First-principles data

At the HSE06//r²SCAN+rVV10 level, the reaction H(surface) + 1/2 Br2(g) → Br(surface) + 1/2 H2(g) on Si(100) 2×1 with both atoms of every dimer bearing one H, and Br in place of 5.1 H per nm² (surface unit cell of 1.18 nm²) (remark: r2SCAN+rVV10 missed its lab check on metals) shows a coverage-averaged reaction energy, 0 → this coverage of -1.20 eV.
According to HSE06//r²SCAN+rVV10, the reaction HF(g) → HF(surface, split or whole) on hydroxylated monoclinic HfO2(001), with 7.6 bridging OH per nm², after adsorbing 1.9 HF per nm² (1.05 nm² cell) (remark: not checked against measurements) has a coverage-averaged reaction energy, 0 → this coverage of -1.46 eV and a mean energy change of the reaction on going from 0.9 nm⁻² to this coverage of -1.60 eV.
At the r²SCAN+rVV10 level, the reaction HI(g) → I(surface) + 1/2 H2(g) on initially bare Ir(111), after adsorbing 7.9 I per nm² (0.76 nm² cell) (remark: this method missed its lab check) shows a coverage-averaged reaction energy, 0 → this coverage of -1.45 eV.
At the RPBE//r²SCAN+rVV10 level, the reaction HF(g) → HF(surface, split or whole) on hydroxylated α-quartz SiO<sub>2</sub>(0001) with 9.7 geminal silanols per nm², after adsorption of 5.6 HF per nm² (surface unit cell of 1.44 nm²) (remark: not checked against measurements) shows a coverage-averaged reaction energy, 0 → this coverage of -0.45 eV and a mean energy change of the reaction on going from 4.2 nm⁻² to this coverage of -0.15 eV.
According to r²SCAN+rVV10, the reaction 1/2 Br2(g) → Br(surface) on initially clean RuAl(110) after adsorption of 8.0 Br atoms per nm² (surface unit cell of 1.00 nm²) (remark: this method missed its lab check; r2SCAN+rVV10's magnetism here may be an artefact) has a coverage-averaged reaction energy, 0 → this coverage of -2.25 eV and a mean energy change of the reaction on going from 4.0 nm⁻² to this coverage of -2.08 eV.
At the rev-vdW-DF2//r²SCAN+rVV10 level, the reaction H2S(g) → S(surface) + H2(g) on initially clean Cu(110) after adsorption of 8.4 S atoms per nm² (surface unit cell of 0.72 nm²) (remark: r2SCAN+rVV10 missed its lab check; a rebuilt layer, which a real surface needn't reach) shows a coverage-averaged reaction energy, 0 → this coverage of -1.27 eV.
At the HSE06//r²SCAN+rVV10 level, the reaction F(g) → F(surface) on 1L MoS<sub>2</sub>, adsorbed fluorine at an areal density of 1.4 atoms/nm² (surface unit cell of 1.40 nm²) (remark: not checked against measurements) shows a coverage-averaged reaction energy, 0 → this coverage of -1.49 eV.
According to r²SCAN+rVV10, the reaction OH(surface) + 1/2 F2(g) → F(surface) + 1/2 O2(g) + 1/2 H2(g) on rearranged variant of OH/a-Al<sub>2</sub>O<sub>3</sub> after 0.9 F-for-OH substitutions per nm² (surface unit cell of 1.11 nm²) (remark: not checked against measurements; one patch of a glass that a learned potential made) has a coverage-averaged reaction energy, 0 → this coverage of -0.91 eV.
At the r²SCAN+rVV10 level, the reaction O(surface) + 1/2 S2(g) → S(surface) + 1/2 O2(g) on initially bare monoclinic ZrO2(-111), after replacing 1.5 O per nm² by S (1.33 nm² cell) (remark: not checked against measurements) shows a coverage-averaged reaction energy, 0 → this coverage of 1.27 eV.
According to RPBE//r²SCAN+rVV10, the reaction HCl(g) → Cl(surface) + 1/2 H2(g) on initially clean Pt(110) after adsorption of 9.2 Cl atoms per nm² (surface unit cell of 0.87 nm²) (remark: r2SCAN+rVV10 missed its lab check; its electronic state is in doubt; r2SCAN+rVV10's magnetism here may be an artefact) has a coverage-averaged reaction energy, 0 → this coverage of -0.16 eV.
According to r²SCAN+rVV10, the reaction H2O(g) → O(surface) + H2(g) on initially clean Rh(100) after adsorption of 20.9 O atoms per nm² (surface unit cell of 1.15 nm²) (remark: this method missed its lab check; a rebuilt layer, which a real surface needn't reach; its electronic state is in doubt; r2SCAN+rVV10's magnetism here may be an artefact; this coverage is unstable against its neighbours, or a lower structure was missed) has a coverage-averaged reaction energy, 0 → this coverage of 0.90 eV.
According to HSE06//r²SCAN+rVV10, the reaction HF(g) → HF(surface, split or whole) on 4H-SiC(0001), with one H on each top Si atom, after adsorbing 1.0 HF per nm² (0.98 nm² cell) (remark: r2SCAN+rVV10 missed its lab check on metals; a rebuilt layer, which a real surface needn't reach; on the hexagonally stacked one of this polytype's two terraces) has a coverage-averaged reaction energy, 0 → this coverage of 0.24 eV.
According to r²SCAN+rVV10, the reaction F(g) → F(surface) on initially bare Mo(100), after adsorbing 1.3 F per nm² (0.79 nm² cell) (remark: this method missed its lab check; a rebuilt layer, which a real surface needn't reach; r2SCAN+rVV10's magnetism here may be an artefact) has a coverage-averaged reaction energy, 0 → this coverage of -5.47 eV.
At the RPBE//r²SCAN+rVV10 level, the reaction HCl(g) → HCl(surface, split or whole) on AlN(10-10), with one OH on each top Al and one H on each top N, after adsorbing 8.6 HCl per nm² (0.93 nm² cell) (remark: not checked against measurements; a rebuilt layer, which a real surface needn't reach; the starting surface has a lower form) shows a coverage-averaged reaction energy, 0 → this coverage of -0.71 eV and a mean energy change of the reaction on going from 6.5 nm⁻² to this coverage of -0.26 eV.
According to RPBE//r²SCAN+rVV10, the reaction HCl(g) → HCl(surface, split or whole) on initially bare rutile TiO2(110), after adsorbing 0.9 HCl per nm² (1.15 nm² cell) (remark: not checked against measurements; sensitive to the slab's thickness) has a coverage-averaged reaction energy, 0 → this coverage of -0.71 eV.
At the rev-vdW-DF2//r²SCAN+rVV10 level, the reaction HCl(g) → HCl(surface, split or whole) on initially bare wurtzite ZnO(10-10) slab with 8.9 adsorbed HCl per nm² (surface unit cell of 1.34 nm²) (remark: not checked against measurements; a rebuilt layer, which a real surface needn't reach) shows a coverage-averaged reaction energy, 0 → this coverage of -1.58 eV and a mean energy change of the reaction on going from 6.0 nm⁻² to this coverage of -1.13 eV.
At the RPBE//r²SCAN+rVV10 level, the reaction 1/2 H2(g) → H(surface) on initially clean Al(111) after adsorption of 7.3 H atoms per nm² (surface unit cell of 0.83 nm²) (remark: r2SCAN+rVV10 missed its lab check; a rebuilt layer, which a real surface needn't reach) shows a coverage-averaged reaction energy, 0 → this coverage of 0.20 eV and a mean energy change of the reaction on going from 4.8 nm⁻² to this coverage of 0.08 eV.
At the RPBE//r²SCAN+rVV10 level, the reaction 1/2 Br2(g) → Br(surface) on initially bare Si0.5Ge0.5(100), with buckled dimers (p(2×2)), after adsorbing 4.9 Br per nm² (surface unit cell of 1.23 nm²) (remark: r2SCAN+rVV10 missed its lab check on metals; one random arrangement of the alloy) shows a coverage-averaged reaction energy, 0 → this coverage of -1.69 eV and a mean energy change of the reaction on going from 3.3 nm⁻² to this coverage of -1.50 eV.
At the HSE06//r²SCAN+rVV10 level, the reaction NH2(surface) + HCl(g) → Cl(surface) + NH3(g) on restructured a-Si<sub>3</sub>N<sub>4</sub> with NH<sub>2</sub> and NH groups after substituting Cl for 2.6 NH<sub>2</sub> groups per nm² (surface unit cell of 1.16 nm²) (remark: not checked against measurements; its edge-sharing tetrahedra may be unusually reactive; one patch of a glass that a learned potential made) shows a coverage-averaged reaction energy, 0 → this coverage of -0.42 eV and a mean energy change of the reaction on going from 1.7 nm⁻² to this coverage of -0.29 eV.
According to RPBE//r²SCAN+rVV10, the reaction O(surface) + 1/2 S2(g) → S(surface) + 1/2 O2(g) on clean amorphous InGaZnO<sub>4</sub> surface after O-to-S exchange at 1.7 sites per nm² (surface unit cell of 1.16 nm²) (remark: not checked against measurements; one patch of a glass that a learned potential made) has a coverage-averaged reaction energy, 0 → this coverage of 0.31 eV.
According to rev-vdW-DF2//r²SCAN+rVV10, the reaction O(surface) + Cl2(g) → 2 Cl(surface) + 1/2 O2(g) on initially bare rutile SnO2(110), after replacing 7.0 O per nm² by 2 Cl each (1.29 nm² cell) (remark: not checked against measurements; a rebuilt layer, which a real surface needn't reach; sensitive to the slab's thickness) has a coverage-averaged reaction energy, 0 → this coverage of -0.13 eV.
According to RPBE//r²SCAN+rVV10, the reaction O(surface) + F2(g) → 2 F(surface) + 1/2 O2(g) on initially bare MgO(100), after replacing 5.7 O per nm² by 2 F each (surface unit cell of 1.41 nm²) (remark: not checked against measurements; a rebuilt layer, which a real surface needn't reach) has a coverage-averaged reaction energy, 0 → this coverage of -4.99 eV.
At the r²SCAN+rVV10 level, the reaction HF(g) → HF(surface, split or whole) on In<sub>2</sub>O<sub>3</sub>(111) (bixbyite phase, fluorinated, 3.4 μ-F/nm²) + 0.6 adsorbed HF/nm² (surface unit cell of 1.78 nm²) (remark: not checked against measurements) shows a coverage-averaged reaction energy, 0 → this coverage of -1.34 eV.
At the rev-vdW-DF2//r²SCAN+rVV10 level, the reaction F(g) → F(surface) on initially bare diamond(100), with symmetric dimers (2×1), after adsorbing 15.8 F per nm² (1.01 nm² cell) (remark: r2SCAN+rVV10 missed its lab check on metals; r2SCAN+rVV10's magnetism here may be an artefact) shows a coverage-averaged reaction energy, 0 → this coverage of -4.76 eV.